Computed values

Task: estimate the HSE06 ΔSCF result for a Si atom (bonded to 1 H at 1.61 Å and 3 Si at 2.34 to 2.38 Å; bonded to the added H; 4.6 Å into the Si from the interface) at interstitial H (charge +1; 5.4 Å into the Si from the interface) in a stack of Si4O5N2/Si(001) interface (remark: atoms' shifts narrowly missed their lab check; one small model of the interface; the frozen core made Si's shifts 12% too large in test molecules).
Answer: ΔBE (Si 2p, same atom, with defect minus without) 1.04 eV

Q: What does r²SCAN ΔSCF on HSE06 geometries give for a Si atom (bonded to 1 O at 1.62 Å and 3 N at 1.73 to 1.79 Å; bonded to the added O; 3.1 Å into the amorphous Si3N4 from the interface) at interstitial O (charge 0; 2.9 Å into the amorphous Si3N4 from the interface) in a stack of Si3N4 capped with SiO2 (remark: atoms' shifts narrowly missed their lab check; one small model of the interface; atoms move off their sites; the frozen core made Si's shifts 12% too large in test molecules)?
A: The ΔBE (Si 2p, same atom, with defect minus without) is 0.35 eV.

Task: estimate the PBEsol ΔSCF on HSE06 geometries result for a Si atom (bonded to 1 F at 1.59 Å, 1 O at 1.63 Å and 2 Si at 2.32 to 2.33 Å; bonded to the added F; 0.6 Å into the Si from the Si/SiO2 interface at the channel's lower face) at a Si dangling bond (backed by two Si and one O) with added F (charge 0; at the Si/SiO2 interface at the channel's lower face) in a stack of HfO2/SiO2/Si(001) stack (model 2) (remark: atoms' shifts narrowly missed their lab check; one small model of the interface; the frozen core made Si's shifts 12% too large in test molecules).
Answer: Si 2p BE shift (zero at the mean line inside defect-free Si) 1.61 eV, initial-state contribution to the Si 2p core-level shift relative to the mean line position inside the defect-free Si 0.86 eV and screening contribution to the Si 2p binding-energy shift with respect to the average inside the silicon without the defect 0.75 eV

Q: What does r²SCAN ΔSCF on HSE06 geometries give for a Si atom (bonded to 4 O at 1.56 to 1.66 Å; 3.5 Å from the defect's centre; 0.9 Å into the amorphous SiO2 from the interface) at an O vacancy with 2 Al in place of Hf and Zr beside it (charge +2; 1.2 Å into the orthorhombic Hf0.5Zr0.5O2 from the interface) in a stack of o-phase Hf0.5Zr0.5O2(100) on an amorphous SiO2 layer (remark: atoms' shifts narrowly missed their lab check; one small model of the interface; the alloy is an ordered stand-in; the frozen core made Si's shifts 12% too large in test molecules)?
A: The ΔBE (Si 2p, same atom, with defect minus without) is 0.64 eV.

Q: What does HSE06 ΔSCF on r²SCAN geometries give for the H–Ti complex (H_i–Ti_Hf) in hafnium silicate (HfSiO4) (I41/amd) (charge +1, atom: Si with 4 O at 1.60 to 1.71 Å, 2.2 Å from the defect) (remark: such values missed their lab check; the frozen core may make Si's shifts 10 to 20% too large)?
A: The Si 2p core-level shift relative to the perfect crystal is 0.85 eV.

Q: What does r²SCAN ΔSCF on HSE06 geometries give for a Si atom (bonded to 3 Si at 2.34 to 2.40 Å; 3.5 Å from the defect's centre; 7.6 Å into the Si from the interface) at a Si vacancy (charge -1; spin moment 1 μB; 7.7 Å into the Si from the interface) in a stack of SiO2/Si(001) (biaxial strain: 1.5%, compressive) (remark: atoms' shifts narrowly missed their lab check; one small model of the interface; the mean of any spin-split line; the frozen core made Si's shifts 12% too large in test molecules; not converged with the cell's size)?
A: The ΔBE (Si 2p, same atom, with defect minus without) is -0.75 eV.

Task: estimate the HSE06 ΔSCF on r²SCAN geometries result for the Zn–Si complex (Zn_Ga–Si_Ga) in zincblende gallium arsenide (charge 0, atom: Si with 4 As at 2.37 to 2.40 Å, part of the defect) (remark: such values missed their lab check; one k-point can split like atoms by about 0.3 eV; the frozen core may make Si's shifts 10 to 20% too large).
Answer: Si 2p XPS chemical shift vs. Si on the Ga site (q = +1) -0.28 eV

Task: estimate the HSE06 ΔSCF result for a Si atom (bonded to 2 O at 1.65 to 1.68 Å, 1 C at 1.88 Å and 1 Si at 2.37 Å; 1.5 Å from the defect's centre; 0.7 Å into the amorphous SiO2 from the interface) at an O vacancy (charge -2; 2.0 Å into the amorphous SiO2 from the interface) in a stack of SiO2/4H-SiC(11-20) (remark: atoms' shifts narrowly missed their lab check; one small model of the interface; its carriers may lie in a trap of the stack's own; the defect has rebonded away from its first site; the frozen core made Si's shifts 12% too large in test molecules).
Answer: ΔBE (Si 2p, same atom, with defect minus without) -1.72 eV